Computed values

first transition state in the aqueous cleavage of the Si-O bond of Si(OH)3-OC(O)CH3 (a cluster model of deposited SiO2) by HF2⁻, 3 further explicit waters, etchant at 1 mol/L, associative path; at this point: Si-F forms and H transfer by B3LYP-D4/C-PCM -> interatomic distance r(Si-O) for the bond to the departing group 1.751 Å, magnitude of the imaginary frequency ν‡ 172 cm⁻¹, length of the forming Si–F bond 2.135 Å, angle θ between the incipient bond and the bond to the leaving group (LG) 173 deg
the second transition state in the aqueous cleavage of the Si-O bond of Si(OH)2F-OSiH3 (a cluster model of SiO2) by H3PO4, 1 further explicit water, etchant at 1 mol/L, associative path; at this point: H transfer by B3LYP-D4/C-PCM -> interatomic distance r(Si-O) for the bond to the departing group 1.817 Å, magnitude of the imaginary frequency ν‡ 484 cm⁻¹
intermediate in the aqueous cleavage of the Si-O bond of Si(CH3)(OH)2-OSiH3 (a cluster model of a low-k organosilicate) by acid hydrolysis with H3O⁺, 1 further explicit water, etchant at 1 mol/L, associative path; at this point: adduct by B3LYP-D4/C-PCM -> interatomic distance r(Si-O) for the bond to the departing group 1.860 Å
second transition state in the aqueous cleavage of the Si-O bond of Si(OH)3-OH by water, 2 further explicit waters, in pure water, associative path; at this point: Si-O breaks and 2 H transfers by B3LYP-D4/C-PCM -> interatomic distance r(Si-O) for the bond to the departing group 1.789 Å, magnitude of the imaginary frequency ν‡ 461 cm⁻¹
transition state of the first step in aqueous-phase Si-O cleavage of the SiO2 model compound SiF3-OSi(OH)3 by F⁻, no further explicit waters, etchant at 1 mol/L, associative path; at this point: Si-F forms by B3LYP-D4/C-PCM -> interatomic distance r(Si-O) for the bond to the departing group 1.577 Å, magnitude of the imaginary frequency ν‡ 50 cm⁻¹, length of the forming Si–F bond 2.971 Å, angle θ between the incipient bond and the bond to the leaving group (LG) 78 deg
third transition state in the aqueous cleavage of the Si-O bond of SiF3-OGa(OH)2(H2O) (a cluster model of a silicate of Ga) by OH⁻, 3 further explicit waters, etchant at 1 mol/L, associative path; at this point: H transfer by B3LYP-D4/C-PCM -> interatomic distance r(Si-O) for the bond to the departing group 1.676 Å, magnitude of the imaginary frequency ν‡ 595 cm⁻¹
first intermediate in the aqueous cleavage of the Si-O bond of SiF3-OAl(OH)3⁻ (a cluster model of a silicate of Al) by water, 3 further explicit waters, in pure water, associative path; at this point: adduct by B3LYP-D4/C-PCM -> interatomic distance r(Si-O) for the bond to the departing group 1.591 Å
the fifth intermediate in the aqueous cleavage of the Si-O bond of SiF3-OSi(OH)3 (a cluster model of SiO2) by OH⁻, 6 further explicit waters, etchant at 1 mol/L, associative path; at this point: adduct by B3LYP-D4/C-PCM -> interatomic distance r(Si-O) for the bond to the departing group 2.116 Å
fifth transition state in the aqueous cleavage of the Si-O bond of Si(NH2)2(OH)-OSiH3 (a cluster model of silicon oxynitride) by HF with HCl, 3 further explicit waters, etchant at 1 mol/L, its parts already together, associative path; at this point: H transfer by B3LYP-D4/C-PCM -> interatomic distance r(Si-O) for the bond to the departing group 1.747 Å, magnitude of the imaginary frequency ν‡ 208 cm⁻¹
first transition state in the aqueous cleavage of the Si-O bond of Si(OH)3-OSO2OH (a cluster model of SiO2 in sulfuric acid) by HO2⁻ (keeping its O-O bond), 3 further explicit waters, etchant at 1 mol/L, associative path; at this point: Si-O forms by B3LYP-D4/C-PCM -> interatomic distance r(Si-O) for the bond to the departing group 1.733 Å, magnitude of the imaginary frequency ν‡ 62 cm⁻¹, length of the forming Si–O bond 2.210 Å, angle θ between the incipient bond and the bond to the leaving group (LG) 178 deg
intermediate 2 for H3O⁺-promoted hydrolysis of the Si–O bond of Si(OSiH3)(OH)2–OSiH3, a cluster model of SiO2, in water, 4 further explicit waters, etchant at 1 mol/L, associative path; at this point: adduct by B3LYP-D4/C-PCM -> interatomic distance r(Si-O) for the bond to the departing group 1.643 Å
transition state in the aqueous cleavage of the Si-O bond of Si(CH2Cl)(CH3)2-OSiH3 (a cluster model of a silylated oxide or low-k film) by water (helped by H3PO4), 3 further explicit waters, etchant at 1 mol/L, direct path with no adduct; at this point: Si-O forms, Si-O breaks and 4 H transfers by B3LYP-D4/C-PCM -> interatomic distance r(Si-O) for the bond to the departing group 2.595 Å, magnitude of the imaginary frequency ν‡ 131 cm⁻¹, length of the forming Si–O bond 1.802 Å, angle θ between the incipient bond and the bond to the leaving group (LG) 174 deg
entrance-channel complex of the gas-phase Si(OCH3)3(CH2CH2CH3) + Si(OH)(OSiH3)3 → Si(OH)(OCH3)2(CH2CH2CH3) + Si(OCH3)(OSiH3)3 reaction, singlet; second reactant: a molecular model of a lone silanol; surface modeled: silica by ωB97X-D3(BJ) -> Si-O distance, longer of the reaction's new bonds 3.72 Å, Si-O Mayer index, longer of the reaction's new bonds 0.00
the intermediate in the aqueous cleavage of the Si-O bond of Si(OH)3-OH by acid hydrolysis with H3O⁺, 2 further explicit waters, etchant at 1 mol/L, associative path; at this point: adduct by B3LYP-D4/C-PCM -> interatomic distance r(Si-O) for the bond to the departing group 1.882 Å
the second intermediate in the aqueous cleavage of the Si-O bond of Si(NH2)3-OSiH3 (a cluster model of silicon oxynitride) by HF with H3PO4, 3 further explicit waters, etchant at 1 mol/L, its parts already together, associative path; at this point: adduct by B3LYP-D4/C-PCM -> interatomic distance r(Si-O) for the bond to the departing group 1.633 Å, d(Si–F) of the new bond 1.637 Å, angle of the new bond relative to the bond to the leaving group 116 deg
the transition state in the aqueous cleavage of the Si-O bond of Si(SiH3)3-OH (a cluster model of silicon) by water (helped by H3PO4), 3 further explicit waters, etchant at 1 mol/L, direct path with no adduct; at this point: Si-O forms, Si-O breaks and 2 H transfers by B3LYP-D4/C-PCM -> interatomic distance r(Si-O) for the bond to the departing group 1.833 Å, magnitude of the imaginary frequency ν‡ 305 cm⁻¹, length of the forming Si–O bond 2.480 Å, angle θ between the incipient bond and the bond to the leaving group (LG) 176 deg